{"compound": "α-cristobalite SiO2(101) with 4.9 single silanols per nm²", "system": "band of the antisymmetric Al-Cl stretch of Cl bonded to Al (mixed with the Al-O stretch of OH bonded to Al and Si; one mode per cell) at the reacting site after the step O-SiMe3* + AlCl3 → O-AlCl2* + SiMe3Cl (earlier: SiMe3(NMe2) binds at O-H and loses NMe2 as HNMe2), 1.6 nm² cell", "method": "r2SCAN+rVV10", "remark": "the product may have lower forms; less sure, as it couples to atoms that were held", "band composition (share of the assigned motion) [%]": 56}
{"compound": "hydroxyl-terminated α-Al2O3(0001) (15.3 μ-OH/nm²)", "system": "band of the rock of CH3 bonded to Si (the highest in wavenumber of 3 such; one mode per cell) at the reacting site after the step O-H* + O-SiMe2(NMe2)* → (O)2SiMe2* + HNMe2 (earlier: SiMe2(NMe2)2 binds at O-H and loses NMe2 as HNMe2), simulation cell of 1.4 nm²", "method": "r2SCAN+rVV10", "remark": "the product may have lower forms", "band composition (share of the assigned motion) [%]": 65}
{"compound": "bare rhodium (111) substrate", "system": "band of the rock of CH2 bonded to C and Zn (one mode per cell) at the reacting site after the step ZnEt2 → ZnEt* + Et*, simulation cell of 1.0 nm²", "method": "r2SCAN+rVV10", "remark": "the product may have lower forms", "band composition (share of the assigned motion) [%]": 63}
{"compound": "β-Si3N4(0001) with 6.0 NH2 and 6.0 NH per nm²", "system": "band of the skeletal bend at C bonded to three C and Ru (2 modes per cell) at the reacting site after the step Ru(dmbd)(CO)3 → Ru(dmbd)(CO)2* + CO (dmbd = 2,3-dimethylbutadiene), 1.5 nm² cell", "method": "r2SCAN+rVV10", "remark": "the product may have lower forms", "band composition (share of the assigned motion) [%]": 32}
{"compound": "bare molybdenum (110) substrate", "system": "band of the skeletal bend at CH bonded to two C and three Mo (the highest in wavenumber of 5 such; one mode per cell) at the reacting site after the step Pt(MeCp)Me3 → Pt(MeCp)Me2* + Me*, simulation cell of 1.1 nm²", "method": "r2SCAN+rVV10", "remark": "other bonds also changed, which the equation doesn't show; the product may have lower forms", "band composition (share of the assigned motion) [%]": 23}
{"compound": "AlN(10-10), with one NH2 on each top Al and one H on each top N", "system": "band of the torsion of NH2 bonded to Al (mixed with the wag of NH2 bonded to Al; rock of NH2 bonded to Al; one mode per cell) at the reacting site before the step N-H* + HfCl4 → N-HfCl3* + HCl, 0.9 nm² cell", "method": "r2SCAN+rVV10", "remark": "less sure, as it couples to atoms that were held", "band composition (share of the assigned motion) [%]": 35}
{"compound": "anatase-phase TiO2(001) with 4.7 monodentate OH per nm²", "system": "band of the torsion of OH bonded to Ti (mixed with the bend of OH bonded to Ti; the higher in wavenumber of 2 such; one mode per cell), simulation cell of 1.3 nm²", "method": "r2SCAN+rVV10", "remark": "the real surface's full reconstruction is left out", "band composition (share of the assigned motion) [%]": 56}
{"compound": "hydroxylated monoclinic ZrO2(-111), with 4.5 bridging OH per nm²", "system": "band of the Zr-O stretch of OH bonded to Hf and Zr (one mode per cell) at the reacting site after the step O-HfCl3* + H2O → O-HfCl2(OH)* + HCl (earlier: HfCl4 binds at O-H and loses Cl as HCl), 1.3 nm² cell", "method": "r2SCAN+rVV10", "remark": "the product may have lower forms; less sure, as it couples to atoms that were held", "band composition (share of the assigned motion) [%]": 68}
{"compound": "bare Ru(0001)", "system": "band of the bend of CH bonded to two C, Pt and Ru (the 8th highest in wavenumber of 8 such; 2 modes per cell) at the reacting site after the step Pt(MeCp)Me3 → C9H15Pt* + H* (Pt(MeCp)Me3 dissociates at a C-H bond of the ring's methyl), 1.0 nm² cell", "method": "r2SCAN+rVV10", "remark": "the product may have lower forms", "band composition (share of the assigned motion) [%]": 67}
{"compound": "hydroxylated monoclinic HfO2(001), with 7.6 bridging OH per nm²", "system": "band of the antisymmetric Hf-O stretch of O bonded to three Hf (mixed with the symmetric Hf-O stretch of OH bonded to two Hf; the 3rd highest in wavenumber of 3 such; one mode per cell) at the reacting site after the step O-H* + HfCl4 → O-HfCl3* + HCl, 1.1 nm² cell", "method": "r2SCAN+rVV10", "remark": "the product may have lower forms; less sure, as it couples to atoms that were held", "band composition (share of the assigned motion) [%]": 34}
{"compound": "bare Ir(111)", "system": "band of the bend of CH bonded to two C and Ir (the 3rd highest in wavenumber of 6 such; one mode per cell) at the reacting site after the step Pt(MeCp)Me3 → Pt(MeCp)Me2* + Me*, 1.0 nm² cell", "method": "r2SCAN+rVV10", "remark": "other bonds also changed, which the equation doesn't show; the product may have lower forms", "band composition (share of the assigned motion) [%]": 54}
{"compound": "(2×1)-reconstructed Si(100) surface with each dimer atom capped by a single H", "system": "band of the antisymmetric deformation of CH3 bonded to C (mixed with the antisymmetric deformation of CH3 bonded to O; 4 modes per cell) at the reacting site after the step Si-H* + Hf(MeCp)2Me(OMe) → Si-Hf(MeCp)2(OMe)* + CH4, simulation cell of 1.2 nm²", "method": "r2SCAN+rVV10", "remark": "the product may have lower forms", "band composition (share of the assigned motion) [%]": 61}